Calculated properties

HfSn2S4Se2 (P-3m1) was studied in MACE-MPA-0+D3(BJ) (machine-learned potential) (remark: without LO-TO splitting), where its highest optical phonon frequency at Γ equals 324 cm^-1.

C12H8AgN5O3 (C2) (at 2 GPa) was studied in rVV10 (remark: without LO-TO splitting), where its highest optical phonon frequency at Γ equals 3165 cm^-1.